DFT results

DFT-PBEsol predicts that orthorhombic AlCoTa (Cmmm) (at p = 3 GPa) has a lattice constant a of 3.779 Å, a lattice constant b of 11.84 Å, a lattice constant c of 3.679 Å, a density of 10.77 g/cm³, a mean distance to the nearest neighbour of 2.637 Å and a shortest distance from Al to its first shell of neighbours of 2.637 Å.
PBE+D3(BJ) gives α-OSn (-2.4% equibiaxial strain in (001)) a lattice constant a of 3.745 Å, a lattice constant c of 4.817 Å, a density of 6.621 g/cm³, a mean distance to the nearest neighbour of 2.221 Å, a shortest distance from O to its first shell of neighbours of 2.221 Å and a longest distance from O to its first shell of neighbours of 2.221 Å. Experiment gives unstrained OSn (tetragonal, P4/nmm) a = 3.802, c = 4.836 Å and a density of 6.45 g/cm³ (298 K).